Within harmonic transition-state theory on optB88-vdW//rev-vdW-DF2, the elementary step HCl* → Cl* + H* on the Si-terminated (111) surface of C54-TiSi2 (remark: the same calculation in rev-vdW-DF2 missed its lab check on barriers) is found to have a log10(k_f/s⁻¹) at 200 °C of 10.9, a log10(k_f/s⁻¹) at 300 °C of 10.9, a log10(k_f/s⁻¹) at 400 °C of 11.0, a 300 °C reverse rate constant per site at unit coverages, log10(k/s⁻¹) of 3.2 and a log10 of the fraction of gas-phase collisions with the surface that lead to reaction at 300 °C of -1.0.

Within PBEsol + a Boltzmann size-effect model, CaZn2Al2 (I4/mmm) (averaged over orientations, single crystal with fully diffuse surfaces) (remark: not checked against measurements; its bulk resistivity comes from a calculation that missed its lab check) is found to have a resistivity of a 5 nm wide square wire at 295 K of 31.2 micro-ohm cm, a resistivity of a 10 nm wide square wire at 295 K of 19.7 micro-ohm cm, a resistivity of a 20 nm wide square wire at 295 K of 13.8 micro-ohm cm and a resistivity of a 50 nm wide square wire at 295 K of 10.4 micro-ohm cm.

the NO⁺ + W(CO)2 + 2e⁻ fragmentation channel of gas-phase W(CO)2(NO) under electron impact was studied in B2GP-PLYP-D3(BJ)//ωB97X-D3(BJ) (remark: not checked against measurements; spin-contaminated), where its thermodynamic threshold (T = 0 K) equals 12.81 eV.

Within ωB97M(2) with measured sublimation enthalpies, the reaction RuCp2(g) + 20 N2O(g) → Ru(s) + 10 CO2(g) + 5 H2(g) + 20 N2(g) (remark: the same calculation in ωB97M-V missed its lab check) is found to have a heat of reaction at 298 K (ΔH) of -59.72 eV.